formula & system & method & remark & most negative segregation energy among the sites, from the most stable site in bulk W (negative = attractive) [eV] \\
\hline
Ta at the Σ9 (114)[1$\bar{1}$0] symmetric tilt boundary in body-centred cubic W & 1.17 solute atoms per nm² & DFT-PBEsol & the same calculation in r2SCAN missed its lab check & -0.62 \\